Compound & Space group & Functional & Result \\
\hline
C₉CsGa₆O₆Ti₁₈ & P3̄1m, no. 162 & r2SCAN & cell volume per atom 14 Å³ per atom \\
Al₂S₂Te & I4₁md, no. 109 & r2SCAN+rVV10 & bulk modulus B 33 GPa \\